| crystal | space group | system | method | remark | E_form [eV] | experiment |
|---|---|---|---|---|---|---|
| elemental silicon | - | neutral lattice vacancy, relative to the pure elements, supercell of 32 atoms | modified Tersoff (force field) | - | 2.8 | Si (Fd-3m): vacancy formation energy = 3.6 eV (error 0.2 eV) |
| HfTi3O8 | Immm | neutral Ti vacancy (site 2 of 2), 36-atom cell, from the pure elements | GGA-PBE | doubtful: the cell, or its vacuum, may be too small for this result | 14.5 | - |